formula  space group  system  method  remark  result
CaIrO3  Cmcm  Bi substituting for Ir, 1 in 6  TM  -  DOS near EF (about ±0.4 eV) 0.451 states/eV per atom
Hf3Ni2Si4  C2/m, monoclinic  -  DFT-HSE06  -  mean atomic volume 14.9 A^3/atom
Sr2ZnGa3Al4  P-4m2, tetragonal  Hg_Ga center (4-fold site), 1 in 12  optB86b-vdW  doubtful: it includes the strain energy of another functional's geometry  ΔE_sub 0.23 eV
hafnium dodecaboride  Fm-3m, cubic  (001) surface plane, 7.3 Å film  DFT-HSE06  -  DOS near EF (about ±0.2 eV) 0.169 states/eV per atom